Calculated properties

1. Ag3 Cu4 [I4/mmm, tetragonal]: DFT-PBEsol calculated band gap Eg 0.0 eV
2. Ag1 Au1 In2 Pd2 [P3m1, trigonal], (0001) biaxial strain, ε = +3%: hybrid DFT (HSE06) calculated band gap Eg 0.0 eV
3. Co2 Ru3 [I4/mmm, tetragonal], +2.4% [001] uniaxial strain, lateral dimensions fixed: HSEsol calculated band gap Eg 0.0 eV
4. Cd2Hg4Se3S3 [P1]: SCAN+rVV10 calculated band gap Eg 0.0 eV
5. C22H8S6 [P-1, triclinic], at a pressure of 1 GPa: DFT (LDA) calculated band gap Eg 0.9 eV
6. 2H-TaS2 [P63/mmc, hexagonal], +1.2% uniaxial deformation along [1-100]: HSE06+D3(BJ) calculated band gap Eg 0.0 eV
7. Cd1 Hg1 Te3 Zn1 [P3m1, trigonal]: hybrid DFT (HSE06) calculated band gap Eg 0.9 eV
8. H6 Rb3 Rh1 [Fm-3m, cubic], at a pressure of 3 GPa: hybrid DFT (HSE06) calculated band gap Eg 4.8 eV
9. CuAl2-type FeSn2, applied [100]–[001] shear of +4.5%: WC calculated band gap Eg 0.0 eV
10. Ge2 S1 Se3 Sn2 [I4/mmm, tetragonal]: DFT (LDA) calculated band gap Eg 0.0 eV
11. La2YScO6 [P-6m2], -2% uniaxial strain along [0001]: B3PW91 calculated band gap Eg 3.4 eV
12. Fe7 Ni3 [C2/m, monoclinic], +1% uniaxial deformation along [001]: BEEF-vdW calculated band gap Eg 0.0 eV
13. Cd1 Se5 Sn4 [I4/m, tetragonal], at a pressure of 4.5 GPa: DFT (r2SCAN) calculated band gap Eg 0.0 eV
14. Ga4 In2 S5 Se1 [Cm, monoclinic]: CAM-B3LYP calculated band gap Eg 4.6 eV
15. Ba2 Na2 O2 S4 U1 [P-1, triclinic], (001) biaxial strain, ε = +3%: DD-r²SCANH calculated band gap Eg 3.2 eV
16. C3H5AuClN [P21/m, monoclinic], at a pressure of 2 GPa: r²SCAN+D3(BJ) calculated band gap Eg 3.4 eV
17. CsKMoOF5 [Imm2]: HSEsol calculated band gap Eg 3.3 eV
18. Br4 Cd1 V1 [C2/m, monoclinic], parallel (FM) spin order: DSH calculated band gap Eg 4.1 eV
19. pyrochlore Bi2Sn2O7 [Fd-3m, cubic], +1% uniaxial deformation along [110]: M08-SO calculated band gap Eg 6.2 eV [measured: unstrained Bi2Sn2O7 (phase not stated): optical gap = 2.79 eV (powder, direct-transition Tauc plot, UV-vis diffuse reflectance)]
20. B1 Mg2 Pt4 [Cmmm, orthorhombic], at a pressure of 6 GPa: DFT (LDA) calculated band gap Eg 0.0 eV
21. Ce2 Li2 O2 S1 Te1 [Imma, orthorhombic]: hybrid DFT (HSE06) calculated band gap Eg 2.4 eV
22. C3H5NTe2 [P-1], at 1 GPa: HSE06+D3 calculated band gap Eg 2.7 eV
23. C7H4F2Se [P21/m]: r²SCAN+D3(BJ) calculated band gap Eg 1.4 eV
24. Co4 Ge1 Mn3 [Cmcm, orthorhombic]: DFT (r2SCAN) calculated band gap Eg 0.0 eV